Computed values

r²SCAN with HSE06 band edges run on magnesium aluminium oxide spinel, vanadium substituting for magnesium, best-case growth conditions for incorporation, μ_V = -0.04 eV and μ_Mg = -1.62 eV with the elemental standard states as zero (remark: an unsure finite-size correction; not checked against measurements) finished: formation energy with Fermi level at valence band top (charge +3) = -7.86 eV
r²SCAN with HSE06 band edges run on YAl3N4 [Cm], Mn on Al's site, an ordered alloy, on the 2a site with 4 N neighbours at a mean 1.95 Å, in the growth that favours it most, with chemical potentials relative to the elements of -0.43 eV for Mn and -2.23 eV for Al (remark: the host itself is unstable; the chemical potentials are unsure; not checked against measurements) finished: formation energy with Fermi level at valence band top (charge +3) = -2.46 eV, formation energy with Fermi level at valence band top (charge +2) = -1.56 eV, formation energy with Fermi level at valence band top (charge +1) = -0.80 eV, formation energy with Fermi level at valence band top (charge 0) = 0.52 eV, formation energy with Fermi level at valence band top (charge -1) = 2.60 eV, formation energy with Fermi level at valence band top (charge -2) = 7.08 eV
r²SCAN with HSE06 band edges run on Al7BN8 [#8], cobalt substituting for boron (Co_{B}), ordered alloy, under the most favorable growth conditions for the defect, Δμ_Co = 0 eV and Δμ_B = -1.72 eV relative to the elemental phases (remark: the host itself is unstable; the chemical potentials are unsure; not checked against measurements) finished: formation energy with Fermi level at valence band top (charge +2) = -1.16 eV, formation energy with Fermi level at valence band top (charge +1) = -0.89 eV, formation energy with Fermi level at valence band top (charge 0) = 0.00 eV, formation energy with Fermi level at valence band top (charge -1) = 2.04 eV, formation energy with Fermi level at valence band top (charge -2) = 6.80 eV, formation energy with Fermi level at valence band top (charge -3) = 12.32 eV
r²SCAN with HSE06 band edges + a polaron self-interaction correction run on Zn2SnO4 [P4122], Y on Sn's site, with chemical potentials relative to the elements of 0 eV for Y and 0 eV for Sn (remark: not checked against measurements) finished: formation energy with Fermi level at valence band top (charge 0) = -2.05 eV
r²SCAN with HSE06 band edges run on Zn4SeS3 [#215], chlorine substituting for sulfur (Cl_{S}), ordered alloy, under the most favorable growth conditions for the defect, Δμ_Cl = -2.07 eV and Δμ_S = -1.97 eV relative to the elemental phases (remark: not checked against measurements) finished: formation energy with Fermi level at valence band top (charge +1) = -1.34 eV, formation energy with Fermi level at valence band top (charge -1) = 4.40 eV, formation energy with Fermi level in mid gap = 0.17 eV
r²SCAN with HSE06 band edges run on GaAl3P4 [P-43m], Cd on Ga's site, an ordered alloy, in the growth that favours it most, with chemical potentials relative to the elements of -0.07 eV for Cd and -0.78 eV for Ga (remark: not checked against measurements) finished: formation energy with Fermi level at valence band top (charge +1) = 1.27 eV, formation energy with Fermi level at valence band top (charge 0) = 1.42 eV, formation energy with Fermi level at valence band top (charge -1) = 1.66 eV, formation energy with Fermi level in mid gap = 0.51 eV
r²SCAN with HSE06 band edges run on Ga3AlP4 [P-43m], Gd on Ga's site, an ordered alloy, in the growth that favours it most, with chemical potentials relative to the elements of -3.63 eV for Gd and -0.99 eV for Ga (remark: not converged with the cell's size; the guest's 4f shell is frozen; not checked against measurements) finished: formation energy with Fermi level at valence band top (charge 0) = 2.56 eV, formation energy with Fermi level in mid gap = 2.56 eV
r²SCAN+rVV10 with HSE06 band edges + a hydrogenic model with r²SCAN's band mass run on Bi3SbTe6 [#166], phosphorus substituting for tellurium (P_{Te}), ordered alloy, 6c, Bi×3 at 3.07 Å on average, optimal growth conditions for the defect, Δμ_P = 0 eV, Δμ_Te = -0.22 eV (elemental reference) (remark: not checked against measurements) finished: formation energy with Fermi level at valence band top (charge 0) = 1.17 eV
r²SCAN+rVV10 with HSE06 band edges run on CdI2-type hafnium(IV) sulfide, silver at an interstitial site (Ag_{i}), best-case growth conditions for incorporation, μ_Ag = 0 eV with the elemental standard state as zero (remark: a lower state may be missing; not checked against measurements) finished: formation energy with Fermi level at valence band top (charge +1) = -0.87 eV, formation energy with Fermi level in mid gap = 0.05 eV
r²SCAN+rVV10 with HSE06 band edges run on Mg3CdTe4 [P-43m], Ta on Cd's site, an ordered alloy, in the growth that favours it most, with chemical potentials relative to the elements of -0.09 eV for Ta and -0.4 eV for Cd (remark: not checked against measurements) finished: formation energy with Fermi level at valence band top (charge +2) = 0.42 eV, formation energy with Fermi level at valence band top (charge +1) = 1.11 eV, formation energy with Fermi level at valence band top (charge 0) = 3.33 eV, formation energy with Fermi level at valence band top (charge -1) = 6.31 eV, formation energy with Fermi level at valence band top (charge -2) = 9.38 eV, formation energy with Fermi level in mid gap = 2.48 eV
r²SCAN with HSE06 band edges + a polaron self-interaction correction run on hexagonal germanium dioxide, Gd on the Ge site, optimal growth conditions for doping, Gd at -8.48 eV and Ge at -3.08 eV on a chemical-potential scale where the pure elements are 0 (remark: not converged with the cell's size; the guest's 4f shell is frozen; not checked against measurements) finished: formation energy with Fermi level at valence band top (charge 0) = 3.79 eV
r²SCAN with HSE06 band edges run on orthorhombic perovskite lead(II) zirconate [#55], tin substituting for lead (Sn_{Pb}), 4g site, CN = 4 (O), average bond length 2.50 Å, in the chemical-potential limit that most favours it, Δμ_Sn = -0.8 eV and Δμ_Pb = 0 eV vs. the elements (remark: not checked against measurements) finished: formation energy with Fermi level at valence band top (charge -3) = 12.59 eV
r²SCAN with HSE06 band edges run on HfSiO4 (hafnium(IV) silicate) [#141], bismuth substituting for silicon (Bi_{Si}), best-case growth conditions for incorporation, μ_Bi = -1.72 eV and μ_Si = -7.1 eV with the elemental standard states as zero (remark: an unsure finite-size correction; not converged with the cell's size; not checked against measurements) finished: formation energy with Fermi level at valence band top (charge -5) = 33.59 eV
r²SCAN+rVV10 with HSE06 band edges run on rhombohedral moly disulfide, gold substituting for molybdenum (Au_{Mo}), best-case growth conditions for incorporation, μ_Au = -0.18 eV and μ_Mo = -2.97 eV with the elemental standard states as zero (remark: not checked against measurements) finished: formation energy with Fermi level at valence band top (charge +1) = 4.19 eV, formation energy with Fermi level at valence band top (charge 0) = 4.37 eV, formation energy with Fermi level at valence band top (charge -1) = 5.01 eV, formation energy with Fermi level at valence band top (charge -2) = 6.25 eV, formation energy with Fermi level at valence band top (charge -3) = 7.89 eV, formation energy with Fermi level in mid gap = 4.30 eV
r²SCAN with HSE06 band edges run on Al8SbAs7 [F-43m], Sc on Al's site, an ordered alloy, on the 16e site with 4 As neighbours at a mean 2.48 Å, in the growth that favours it most, with chemical potentials relative to the elements of -1.94 eV for Sc and 0 eV for Al (remark: not checked against measurements) finished: formation energy with Fermi level at valence band top (charge 0) = 1.30 eV, formation energy with Fermi level in mid gap = 1.30 eV
r²SCAN with HSE06 band edges run on tetragonal lead(II) titanate, barium substituting for titanium (Ba_{Ti}), best-case growth conditions for incorporation, μ_Ba = -5.7 eV and μ_Ti = -8.05 eV with the elemental standard states as zero (remark: not converged with the cell's size; not checked against measurements) finished: formation energy with Fermi level at valence band top (charge 0) = 4.40 eV, formation energy with Fermi level at valence band top (charge -2) = 5.44 eV, formation energy with Fermi level in mid gap = 2.39 eV
HSE06 run on Si2CN4 (silicon carbodiimide nitride) [#41], rhodium substituting for carbon (Rh_{C}), chemical potentials referenced to the elemental phases (remark: a hybrid suits this metal reservoir poorly; not checked against measurements) finished: formation energy with Fermi level at valence band top (charge -3) = 16.96 eV
r²SCAN with HSE06 band edges run on InAl3P4 [P-43m], Ce on In's site, an ordered alloy, in the growth that favours it most, with chemical potentials relative to the elements of -2.81 eV for Ce and 0 eV for In (remark: not checked against measurements) finished: formation energy with Fermi level at valence band top (charge +1) = 2.04 eV, formation energy with Fermi level at valence band top (charge 0) = 2.64 eV, formation energy with Fermi level in mid gap = 2.64 eV
r²SCAN with HSE06 band edges run on Ga7AlAs8 [#216], sulfur substituting for arsenic (S_{As}), ordered-alloy host, Wyckoff position 16e, coordinated by 1 Al and 3 Ga (mean bond length 2.45 Å), growth limit most favourable to the defect, Δμ(S) = -1.84 eV, Δμ(As) = -0.9 eV vs. the elemental phases (remark: not checked against measurements) finished: formation energy with Fermi level at valence band top (charge +1) = -0.04 eV, formation energy with Fermi level at valence band top (charge -1) = 3.59 eV, formation energy with Fermi level in mid gap = 0.70 eV
r²SCAN+rVV10 with HSE06 band edges run on orthorhombic diantimony triselenide [#62], tellurium substituting for selenium (Te_{Se}), 4c site, 3 Sb neighbors, mean distance 2.87 Å, chemical potentials giving the lowest formation energy: Δμ(Te) = -0.25 eV, Δμ(Se) = -0.48 eV (elemental references) (remark: not checked against measurements) finished: formation energy with Fermi level at valence band top (charge +2) = -0.29 eV, formation energy with Fermi level at valence band top (charge 0) = 0.21 eV, formation energy with Fermi level in mid gap = 0.21 eV
r²SCAN with HSE06 band edges run on LiNbO3-type lithium metatantalate, gold substituting for tantalum (Au_{Ta}), best-case growth conditions for incorporation, μ_Au = 0 eV and μ_Ta = -8.51 eV with the elemental standard states as zero (remark: not checked against measurements) finished: formation energy with Fermi level at valence band top (charge +3) = 1.15 eV, formation energy with Fermi level at valence band top (charge +2) = 1.91 eV, formation energy with Fermi level at valence band top (charge +1) = 2.82 eV, formation energy with Fermi level at valence band top (charge 0) = 3.79 eV, formation energy with Fermi level at valence band top (charge -1) = 6.52 eV, formation energy with Fermi level at valence band top (charge -2) = 9.39 eV
r²SCAN with HSE06 band edges run on MgZn3Se4 [P-43m], Sn on Se's site, an ordered alloy, in the growth that favours it most, with chemical potentials relative to the elements of 0 eV for Sn and -1.7 eV for Se (remark: not checked against measurements) finished: formation energy with Fermi level at valence band top (charge +3) = -0.03 eV, formation energy with Fermi level at valence band top (charge +2) = 0.66 eV, formation energy with Fermi level at valence band top (charge +1) = 1.46 eV, formation energy with Fermi level at valence band top (charge 0) = 2.57 eV, formation energy with Fermi level at valence band top (charge -1) = 4.39 eV, formation energy with Fermi level at valence band top (charge -2) = 7.19 eV
r²SCAN with HSE06 band edges run on HfO2 (hafnium(IV) oxide) [#29], phosphorus at an interstitial site (P_{i}), best-case growth conditions for incorporation, μ_P = 0 eV with the elemental standard state as zero (remark: a lower state may be missing; not checked against measurements) finished: formation energy with Fermi level at valence band top (charge +2) = -0.07 eV
HSE06 run on monoclinic ZrO2 [P21/c], Y on Zr's site, with the pure elements as reservoirs (remark: a hybrid suits this metal reservoir poorly; not checked against measurements) finished: formation energy with Fermi level at valence band top (charge +1) = 1.65 eV